Crystal	System	Functional	Result
4H-silicon carbide	complex formed by a phosphorus-for-silicon substitution and the silicon vacancy, on a hexagonal Si lattice site and a quasi-cubic Si lattice site, respectively, total spin moment 2 μB in the -1 charge state and 1 μB in the -2 charge state	hybrid DFT (HSE06)	mass-weighted structural difference ΔQ = (Σ mi ΔR_i²)^½ between charge states -1 and -2 0.69 amu^½ Å; peak atomic displacement for the -1/-2 charge-state pair 0.06 Å
silicon	complex formed by substitutional platinum and a fluorine interstitial defect, total magnetic moment 0 μB for q = +1 and 1 μB for q = 0, metastable configuration at q = +1	DD-r2SCAN	mass-weighted structural difference ΔQ = (Σ mi ΔR_i²)^½ between charge states +1 and 0 1.57 amu^½ Å; peak atomic displacement for the +1/0 charge-state pair 0.09 Å